Simulation summary

Si(110) with H termination away from the reaction site, reaction Ge2H6(g) → Ge2H5* + H* (dissociative adsorption) at two top atoms that surface each other across a trough (bare Si and bare Si), 1.25 nm² supercell | rev-vdW-DF2//r2SCAN+rVV10 (remark: r2SCAN+rVV10 missed its lab check on barriers; a barrierless path may exist) | E_a (relative to the adsorbed state): 0.04 eV | energy of the transition state above the separated reactants: -0.46 eV | energy barrier of the reverse step: 2.17 eV | overall activation energy, largest rise from any state to a later one: 0.04 eV
methylated amorphous SiO2 (a model of SiOCH), with 2.8 Si-CH3 and 1.4 OH per nm², reaction O-H* + Si(OH)(OtBu)3 → O-Si(OtBu)3* + H2O (Si(OH)(OtBu)3 = tris(tert-butoxy)(hydroxy)silane), 1.45 nm² cell | ωB97M-V//r2SCAN+rVV10 (remark: r2SCAN+rVV10 missed its lab check on barriers; one patch of a glass that a learned potential made; the slab may have a lower form) | activation energy E_a referenced to the adsorbed state: 1.65 eV | saddle-point energy relative to the isolated reactants: 0.50 eV
m-HfO2(-111) with surface hydroxyls present as bridging OH (2.3 nm⁻²) and terminal OH (2.3 nm⁻²), reaction O-H* + HfCl4 → O-HfCl3* + HCl, surface cell area 1.31 nm² | rev-vdW-DF2//r2SCAN+rVV10 (remark: r2SCAN+rVV10 missed its lab check on barriers; the saddle may be that of another motion) | activation energy E_a referenced to the adsorbed state: 0.52 eV | saddle-point energy relative to the isolated reactants: -1.96 eV | maximum barrier from a local minimum on the reaction path: 0.54 eV
Si0.5Ge0.5(100)-(2×1), with one H on each dimer atom, etch step (*GeH)(*Si)2SiF + HF(g) → (*GeH)(*Si)SiF2 + *SiH (HF breaking the Si-Si back bond), at the Si that starts bonded to F at 1.62, Si at 2.35, Si at 2.36 and Ge at 2.46 Å, whose 2.36 Å bond breaks, 1.22 nm² cell | r2SCAN+rVV10 (remark: this method missed its lab check on barriers; one random arrangement of the alloy) | forward barrier from the adsorbed state: 1.53 eV | ΔE_TS vs. isolated reactants: 1.14 eV | E_a (reverse): 2.11 eV
unpassivated, adsorbate-free Si(001) surface, 2×1, reaction BH3(g) → BH2* + H* (dissociative adsorption; BH2 goes to the Si atom and H to the P atom) at the two atoms of one dimer (bare Si and bare P), 2.36 nm² supercell | HSE06-D3(BJ)//r2SCAN+rVV10 (remark: r2SCAN+rVV10 missed its lab check on barriers; a lower path may exist; its electronic state is in doubt) | E_a (relative to the adsorbed state): 1.09 eV | energy of the transition state above the separated reactants: -0.63 eV | energy barrier of the reverse step: 0.54 eV
hydrogenated amorphous silicon carbide (SiC:H) with 42% H (modelled as Si40C44H60), reaction Si-C + H2O → Si-OH + H-C of one molecule with one Si-C bond, at the bond with the lowest transition state found | PBE0-D3(BJ) on r2SCAN+rVV10 geometries (remark: barely checked against measurements; the glass is a bond-switching model; probably about 0.2 eV too low, to judge by coupled cluster on molecules) | transition-state energy above the molecule's lowest state beside the bond: 0.97 eV
clean (110) facet of W, reaction HfCp(NMe2)3 → Hf(C5H5)(NMe2)2* + NMe2* (HfCp(NMe2)3 = (cyclopentadienyl)tris(dimethylamido)hafnium), surface cell area 1.13 nm² | rev-vdW-DF2//r2SCAN+rVV10 (remark: r2SCAN+rVV10 missed its lab check on barriers; crowded by its periodic images; the adsorbed molecule has a nearly broken bond) | activation energy E_a referenced to the adsorbed state: 1.10 eV
a-TiO2 with an OH site density of 4.1 sites/nm², reaction C6H11O* + H2 → C6H12O + H* at a full inhibitor layer of 3-hexyne (bound by hexyne + H* → C6H11*; 2.7 per nm²), surface cell area 1.46 nm² | r2SCAN+rVV10 (remark: this method missed its lab check on layers' densities and losses; one patch of a glass that a learned potential made) | activation energy E_a referenced to the adsorbed state: 1.51 eV | saddle-point energy relative to the isolated reactants: 1.45 eV | adsorbed-product state energy with respect to the isolated reactants: 1.20 eV | reaction energy from the separated reactants to the separated products: 2.09 eV | byproduct desorption energy, E_des: 0.89 eV
Al2O3 with an amorphous structure, reaction Al-O + HBr → Al-Br + H-O of one molecule with one Al-O bond, one typical bond, r = 1.74 Å, θ(Al–O–Al) = 114°/116° to it, nearest neighbors of attacked Al: 4 O, of leaving O: 3 Al | r2SCAN+rVV10 (remark: barely checked against measurements; a learned potential made the glass; other bonds change too; probably about 0.2 eV too low, to judge by coupled cluster on molecules; the search is unsure in glasses with a metal; the highest of 2 saddles; includes the molecule's move from another atom, where it may react more easily; the attacked bond doesn't fully break; a higher saddle may lie on the way; the search may have missed a lower form) | transition-state energy above the molecule's lowest state beside the bond: 1.13 eV
amorphous Si3N4 slab terminated by F (4.3 per nm²) and NH (4.3 per nm²), reaction N-H* + HfCp(NMe2)3 → N-Hf(C5H5)(NMe2)2* + HNMe2 (HfCp(NMe2)3 = (cyclopentadienyl)tris(dimethylamido)hafnium), surface cell area 1.16 nm² | ωB97M-V//r2SCAN+rVV10 (remark: r2SCAN+rVV10 missed its lab check on barriers; crowded by its periodic images; its edge-sharing tetrahedra may be unusually reactive; one patch of a glass that a learned potential made; other bonds change too; the adsorbed molecule has a nearly broken bond; the slab has a lower form) | activation energy E_a referenced to the adsorbed state: 0.76 eV
Cu2O(100) with 5.6×10¹⁴ cm⁻² bridging OH (copper native oxide model), reaction O-H* + MoOF4 → O-MoOF3* + HF, surface cell area 1.43 nm² | r2SCAN+rVV10 (remark: this method missed its lab check on barriers; a lower path may exist; an electron probably moves on adsorption) | activation energy E_a referenced to the adsorbed state: 0.65 eV
clean TiN (100) facet, reaction MoOCl4 → MoOCl3* + Cl*, surface cell area 1.16 nm² | RPBE//r2SCAN+rVV10 (remark: r2SCAN+rVV10 missed its lab check on barriers; other bonds change too; the adsorbed molecule has a nearly broken bond) | activation energy E_a referenced to the adsorbed state: 0.60 eV
β-ZrF4(100) surface, ligand transfer F* + GeCl4 → Cl* + GeFCl3, which hands Cl to a top Zr atom (originally bonded to 6 F), 1.54 nm² supercell | r2SCAN+rVV10 (remark: this method missed its lab check on barriers) | activation energy E_a, referenced to the adsorbed state: 0.68 eV | ΔE_TS (relative to the separated reactants): 0.08 eV | transition-state energy relative to the adsorbed products: 0.43 eV | largest cumulative energy rise from any state to a later one on the reaction and desorption pathway: 0.92 eV
amorphous InGaZnO4 surface bearing 6.9 OH groups per nm², reaction O-H* + O-Zr(C5H5)(NMe2)2* → (O)2Zr(C5H5)(NMe2)* + HNMe2 (later ligand exchange; following O-H* + ZrCp(NMe2)3 → O-Zr(C5H5)(NMe2)2* + HNMe2; the grafted Zr is bonded to two O of the surface), 1.16 nm² supercell | r2SCAN+rVV10 (remark: this method missed its lab check on barriers; a higher saddle may lie on the way; may be largely strain; one patch of a glass that a learned potential made) | activation energy: 0.74 eV | energy barrier of the reverse surface reaction, from adsorbed products: 0.61 eV | max(E_j − E_i) over all states i and later states j of the reaction path, including the desorbed state: 1.56 eV
bare θ-TaN(0001), ending in Ta, etch step HCl(g) → Cl (on 3 Ta) + H (on 3 Ta) (HCl breaking its H-Cl bond), 0.89 nm² cell | r2SCAN+rVV10 (remark: not checked against measurements; no saddle was found; the surface is metastable, as it has a lower form) | E_a from the initial state of the path: 0.00 eV
wurtzite CoO(0001) with 5.7 bridging OH per nm² (a model of cobalt's native oxide), reaction Mo(CO)6 → Mo(CO)5* + CO, 1.40 nm² cell | optB88-vdW//r2SCAN+rVV10 (remark: r2SCAN+rVV10 missed its lab check on barriers; this method nearly closes the oxide's gap) | activation energy E_a referenced to the adsorbed state: 0.78 eV | saddle-point energy relative to the isolated reactants: 0.17 eV
(0001) face of 4H-SiC with a single hydrogen atom on every outermost silicon, reaction Si-H* + HfCl4 → Si-HfCl3* + HCl, surface cell area 0.98 nm² | ωB97M-V//r2SCAN+rVV10 (remark: r2SCAN+rVV10 missed its lab check on barriers; on the hexagonally stacked one of this polytype's two terraces) | activation energy E_a referenced to the adsorbed state: 2.90 eV | saddle-point energy relative to the isolated reactants: 2.49 eV
otherwise clean In0.25Ga0.75N(10-10), reaction H* + H* → H2(g) (recombinative desorption) at two bonded surface atoms (Ga-H and N-H), 1.39 nm² cell | rev-vdW-DF2//r2SCAN+rVV10 (remark: r2SCAN+rVV10 missed its lab check on barriers; one random arrangement of the alloy) | activation energy: 2.32 eV | energy barrier of the reverse surface reaction, from adsorbed products: 0.72 eV
clean (110) facet of Cu, reaction HfCl4 → HfCl3* + Cl*, surface cell area 1.08 nm² | RPBE//r2SCAN+rVV10 (remark: r2SCAN+rVV10 missed its lab check on barriers; the saddle may be that of another motion) | activation energy E_a referenced to the adsorbed state: 0.43 eV | saddle-point energy relative to the isolated reactants: 0.38 eV
uncovered monoclinic ZrO2 (-111), etch step *ZrF + HF(g) → *ZrF-F + H (on 1 O) (HF splitting its H-F bond; once the site has reacted with 1 HF), 1.33 nm² supercell | rev-vdW-DF2//r2SCAN+rVV10 (remark: not checked against measurements; a higher saddle may lie on the way; the saddle covers only a later part of the step) | E_a from the initial state of the path: 0.09 eV | ΔE_TS (relative to the separated reactants): -1.24 eV | overall energy barrier (largest energy rise from any state to any later state): 0.09 eV
clean (0001) facet of Ru, reaction tBuCOOH → O2CtBu* + H* (by O-H scission; tBuCOOH = pivalic acid), surface cell area 1.01 nm² | RPBE//r2SCAN+rVV10 (remark: r2SCAN+rVV10 missed its lab check on barriers) | activation energy E_a referenced to the adsorbed state: 0.58 eV | saddle-point energy relative to the isolated reactants: 0.44 eV
porous organosilicate glass (SiCOH) with two methyl groups to three Si (modelled as Si27C18O45H54), reaction Si-O + HBr → Si-Br + H-O of one molecule with one Si-O bond, at the bond with the lowest transition state found | r2SCAN+rVV10 (remark: barely checked against measurements; the glass is a bond-switching model; probably about 0.2 eV too low, to judge by coupled cluster on molecules) | transition-state energy above the molecule's lowest state beside the bond: 1.08 eV
amorphous WO3 with 4.1 OH per nm² (a model of tungsten's native oxide), reaction O-H* + HfCpCl3 → O-Hf(C5H5)Cl2* + HCl (HfCpCl3 = trichloro(cyclopentadienyl)hafnium), 1.46 nm² cell | ωB97M-V//r2SCAN+rVV10 (remark: r2SCAN+rVV10 missed its lab check on barriers; a lower path may exist; one patch of a glass that a learned potential made) | activation energy E_a referenced to the adsorbed state: 0.76 eV | saddle-point energy relative to the isolated reactants: -0.54 eV